DD-PBE0 gives N occupying the oxygen site in a-In2O3 (at an O site with original In–O bond lengths of 2.09, 2.10 and 2.17 Å, EF at the CBM, referenced to ½N2 and ½O2) (remark: a learned potential made the glass; not checked against measurements, and a related check on crystals missed; one site in one model) a formation energy (charge +1) of 5.74 eV and a formation energy (charge -1) of 4.50 eV. transition-state theory with Eckart tunneling on ωB97M-V//ωB97X-D3(BJ) gives the gas-phase protolysis SiH(CH3)3 + HCOOH → Si(CH3)3(OCHO) + H2 (remark: this method missed its lab check on rates) a log10 of the rate constant in cm³ molecule⁻¹ s⁻¹ (100 °C, high-pressure limit) of -30.6, a log10 of the rate constant in cm³ molecule⁻¹ s⁻¹ (200 °C, high-pressure limit) of -27.2, a log10 of the rate constant in cm³ molecule⁻¹ s⁻¹ (300 °C, high-pressure limit) of -25.0 and a log10 of the rate constant in cm³ molecule⁻¹ s⁻¹ (400 °C, high-pressure limit) of -23.4. r2SCAN on HSE06 geometries predicts that substitutional P on the O site in α-quartz SiO2 (No. 154) (charge +1, spin 1, about C1 symmetry, nucleus: P with 2 Si at 2.21 to 2.23 Å, part of the defect and with the most spin) (remark: the ground state is unsure; the isotropic part lacks core polarization) has an isotropic ³¹P hyperfine coupling a of 580 MHz and an axial ³¹P hyperfine coupling b (A∥ = a + 2b) of -143 MHz. RPBE on r2SCAN geometries predicts that Ag on Ta's site in Ta2N (P-31m) (rich limits set by the pure elements or spontaneous vacancies, ignoring other compounds) (remark: not checked against measurements) has a solution energy (Ta-rich, Ag from bulk Ag) of 3.19 eV and a solution energy (N-rich, Ag from bulk Ag) of 2.02 eV.